crystal & space group & system & theory & remark & result \\
\hline
C$_{2}$Hf$_{3}$N$_{2}$Nb & R-3m & - & PET-OMat-S (machine-learned potential) & - & single-crystal elastic constant C44 174.7 GPa; Poisson's ratio (Hill) 0.251; longitudinal wave speed c$_{L}$ in a polycrystal 6.204 km/s; polycrystalline shear wave velocity 3.579 km/s; θ$_{D}$ from elastic constants 519.2 K \\
Ag$_{2}$CdSSnTe$_{3}$ & Cm & Cm site ordering, fraction of unlike pairs = 50% & PET-OMat-S (machine-learned potential) & - & Voigt–Reuss–Hill shear modulus 12.60 GPa; Young's modulus (Voigt–Reuss–Hill average) 34.02 GPa; highest Gamma-point phonon wavenumber of the calculated cell 299.8 cm^-1; configurational energy relative to the ordered Cm structure containing 67% unlike pairs 1.054 meV/atom; Poisson's ratio (Hill) 0.350; longitudinal wave speed c$_{L}$ in a polycrystal 3.138 km/s \\
Ag$_{5}$Si & C2/m & - & SevenNet-l3i5 (machine-learned potential) & - & Voigt–Reuss–Hill shear modulus 14.53 GPa; Young's modulus (Voigt–Reuss–Hill average) 41.30 GPa; Poisson's ratio (Hill) 0.421; longitudinal wave speed c$_{L}$ in a polycrystal 3.454 km/s; polycrystalline shear wave velocity 1.276 km/s; θ$_{D}$ from elastic constants 165.8 K \\
Mg$_{7}$Zn & P-6m2 & - & BEEF-vdW & - & mean atomic volume 21.7 Å3/atom \\
AgIn$_{5}$ & I4/mcm & P = 3 GPa & HSE12 & - & mean atomic volume 23.7 Å3/atom \\
Ba$_{2}$Br$_{2}$Fe$_{2}$OSe$_{2}$ & I4/mmm & - & CHGNet 0.3.0 (machine-learned potential) & doubtful: the cell is unstable against strain in DFT & bulk modulus 48 GPa \\
As$_{7}$In$_{8}$Sb & P-4m2 & - & hybrid DFT (HSE06) & - & calculated E$_{g}$^dir 0.296 eV; hole conductivity effective mass (directional harmonic mean) 0.051 m_0 \\
Cl$_{6}$CsV & C2/m & - & LDA+SOC & doubtful: it relaxed to a cell whose proportions differ from the given one's by over 8% & electron effective mass 1.49 m_0 \\